With DFT-r2SCAN, we obtain for a Ga atom (bonded to 5 O; to 4 O without the defect; 3.93 Å from the defect) at an O vacancy (charge 0; the missing O was bonded to 3 In and 1 Ga; nearest metals In at 1.9 Å, In at 2.1 Å, In at 2.4 Å, Ga at 2.4 Å and Ga at 3.7 Å) in amorphous InGaZnO_x (In/Ga/Zn molar ratio 3/2/1) (remark: such values missed their lab check; a learned potential made the glass; it may ionize in a larger cell) a gallium-71 quadrupolar coupling C_Q of -8.0 MHz and an electric field gradient asymmetry parameter of 0.35.
Calculations on the reaction Ga(acac)* + Cl* + Hacac(g) → Ga(acac)2* + HCl(g) at a top Ga atom (originally bonded to 3 N and 2 Cl) on 3/4-ML Cl-covered GaN(0001) (ML = one Cl per top Ga) (1.05 nm^2 surface supercell) with rev-vdW-DF2//r²SCAN+rVV10 (remark: not checked against measurements; a state may be metastable; the polar slab has an unscreened field) yield a reaction energy ΔE for taking up the ligand of 2.56 eV.
Calculations on an O atom (bonded to 2 Ga and 1 Zn; 3.43 Å from the defect) at an O vacancy holding two H (charge +2; as one H on metal and a hydroxyl; the missing O was bonded to 4 Zn; nearest metals Zn at 1.8 Å, Zn at 1.9 Å, Zn at 2.1 Å, Zn at 2.4 Å and Zn at 3.4 Å) in amorphous oxide of Ga and Zn in the atomic ratio 1:2 with LAK on r²SCAN geometries (remark: such values missed their lab check; a learned potential made the glass) yield a C_Q (e²qQ/h) of ¹⁷O of 4.23 MHz.
Calculations on the first intermediate in the aqueous cleavage of the Si-O bond of Si(OSi(OH)3)(OH)2-OSi(OH)3 (a cluster model of SiO2) by HF2⁻ (3 further explicit waters, etchant at 1 mol/L, associative path; at this point: adduct) with ωB97M-V/SMD//B3LYP-D4 yield a Wiberg bond index (WBI) for the Si-O bond to the departing group of 0.67.
Calculations on diffusion of the pair of substitutional Co and a vacancy on Ni sites along the (110) twin boundary in MnP-type NiSi with DFT-PBEsol (remark: not checked against measurements) yield a defect formation energy at the boundary minus that of the same defect in bulk NiSi of -0.39 eV.
With PBEsol on HSE06 geometries, we obtain for interstitial N in wurtzite ZnO [P63mc] (charge 0, spin 1/2, about Cs symmetry, nucleus: O with 4 Zn at 1.95 to 1.98 Å, 2.99 Å from the atom with the most spin, mean of 2 alike) an isotropic ¹⁷O HFCC of -6.70 MHz, an axial component of the ¹⁷O hyperfine tensor, (A∥ − A_iso)/2 of -1.67 MHz, a ¹⁷O CQ of 1.13 MHz and a spin density integrated over the atom's Voronoi cell of 0.010 electrons.
Calculations on a bilayer of α-In2Se3-type In2S3 (fourfold side up) on α-In2Se3-type In2S3 (fourfold side down) in AbBcA BaCcB stacking (under a vertical pressure of 2 GPa, sites lettered from the bottom, anions in capitals) with r²SCAN+rVV10 (remark: not checked against measurements; a layer's own planes slip at some shifts, so it may keep its form only by symmetry) yield a valence band maximum with respect to the top-side vacuum level, at 0.39 of the Γ→K distance of -5.466 eV, a layer-resolved VBM weight (layer 1, numbered bottom to top) of 50 %, a layer-resolved VBM weight (layer 2, numbered bottom to top) of 50 %, an E_CBM at Γ w.r.t. the vacuum above the top surface of -4.209 eV, a layer 1 character of the conduction-band minimum (bottom layer = 1) of 52 % and a layer 2 character of the conduction-band minimum (bottom layer = 1) of 48 %.
Calculations on randomly distributed Si_Al substitutional defects in ruthenium aluminide [Pm3̄m] (mean over directions with stationary atoms, defect-to-lattice-site ratio 6.1:100, or 12% of the aluminum positions) with LDA + Kubo-Greenwood on PBEsol geometries yield a ρ0 of 2.8 μΩ-cm and a specific residual resistivity of the defects ρ0/c of 0.46 μΩ cm per % of sites.
With DD-PBE0 on HSE06 geometries, we obtain for a Cd dopant on a Ga site (CdGa) in β-gallium oxide (charge +1, spin 1, on the Ga site with 6 O at a mean 2.00 Å, about Cs symmetry, nucleus: Ga with 4 O at 1.82 to 1.89 Å, 3.33 Å from the atom with the most spin) a ⁶⁹Ga quadrupolar coupling constant CQ of 22.1 MHz and a spin density integrated over the atom's Voronoi cell of -0.002 electrons.
With HSE06 on r²SCAN geometries, we obtain for an In atom (neighbours O at 2.10, 2.11, 2.13, 2.21 and 2.29 Å; nearest metal Zn at 3.19 Å; 4.59 Å from the defect) at an O vacancy holding one H (charge 0; as H on metal; the missing O was bonded to 1 Ga and 3 Zn; nearest metals Zn at 1.5 Å, Zn at 1.9 Å, Zn at 2.3 Å, Ga at 2.5 Å and In at 3.6 Å) in amorphous InGaZnO_x (In/Ga/Zn molar ratio 1/3/6) (remark: a learned potential made the glass; it may ionize in a larger cell; this form is never the stable one in HSE06) a l = 0 component of the spin population in the atom's PAW augmentation sphere of 0.006 electrons, a p component of the local spin magnetization in the PAW sphere of 0.004 electrons and a d-projected spin population within the atomic PAW sphere of 0.001 electrons.
Calculations on N on Si's site near the interface of pseudomorphic Si0.75Ge0.25 on Si(001) (Si side of interface 1, 7.2 Å in, site bound to 4 Si) with DFT-HSE06 (remark: one site in one model) yield a net spin moment, q = +1 of 0.00 μ_B, a d_min of the N atom (bond to Si, q = +1) of 2.010 Å and an IAO partial charge on N (charge state +1) of -0.79 e.
Calculations on the band of the bend of CH bonded to two C and Hf (mixed with the C-C stretch of CH bonded to two C and Hf; the 4th highest in wavenumber of 6 such; 2 modes per cell) at the reacting site before the step O-H* + (O)2Hf(C5H5)(NMe2)* → (O)3Hf(C5H5)* + HNMe2 (earlier: HfCp(NMe2)3 binds at O-H and loses NMe2 as HNMe2, then the grafted group loses NMe2 as HNMe2 to another O-H) on SiO₂ (amorphous, surface OH: 4.1 nm⁻²) (supercell cross-section 1.5 nm²) with DFT-PBEsol (remark: not checked against measurements; one small patch, and a learned potential made the glass) yield an out-of-plane IR intensity per cell of 19 km/mol.
Calculations on cobalt diffusion along the (112̄1)[11̄00] symmetric tilt grain boundary in hexagonal close-packed ruthenium with RPBE (remark: the same calculation in r2SCAN missed its lab check) yield an energy difference between substitutional Co and the most stable state of Co there of 0.00 eV and an energy of the Co_Ru–V_Ru pair relative to the most stable Co state there of 1.76 eV.
Calculations on an O atom (in C7H12NOZr; bonded to H and Zr, and to Hf of the surface) of the adsorbed product of the step O-Zr(C5H5)(NMe2)2* + H2O → O-Zr(C5H5)(NMe2)(OH)* + HNMe2 (earlier: ZrCp(NMe2)3 binds at O-H and loses NMe2 as HNMe2) on hydroxylated (1̄11) face of monoclinic-phase HfO₂ bearing 2.3 terminal and 2.3 bridging OH groups per square nanometer (adsorbed at an areal density of 0.76/nm²) with r²SCAN on r²SCAN+rVV10 geometries (remark: the product may have lower forms) yield a ground-state Bader charge of O of -1.34 e, a q_Bader(O) with the core hole (hole charge included) of -0.83 e and a Bader electrons gained by the adsorbate upon core-hole creation (overestimates the charge transfer) of 0.22.
Calculations on the surface reaction AlH(CH₃)I* → AlHI* + CH₃* on θ-phase CuAl₂(101) (Al/Cu termination) with rev-vdW-DF2 (remark: this method puts whole depositions too far uphill) yield a ΔEr (each adsorbed species calculated separately) of 0.25 eV.
Calculations on an O atom (neighbours Zn at 1.93 Å (which has 5 O), Zn at 1.97 Å (4 O), Zn at 1.98 Å (4 O), Zn at 1.98 Å (4 O)) in amorphous In-Zn oxide (In:Zn = 1:2) (defect-free, quenched sample 3, 1 eV broadening, energy scale calibrated to ZnO's measured peak) with r²SCAN with a full core hole (remark: such values missed their lab check; a learned potential made the glass) yield a X-ray absorption onset E_onset at the O K edge (0.25 Mb criterion) of 532.09 eV, an O K-edge XAS centroid (528–548 eV) of 539.16 eV, a 1st peak energy in O K-XANES (of 5 peaks) of 534.3 eV, an energy position of oxygen K-edge XANES peak 2 of 5 of 537.1 eV, an O K-edge absorption peak energy (3rd of 5 peaks) of 542.5 eV and a photon energy of the 4th of 5 absorption maxima at the oxygen K edge of 544.3 eV.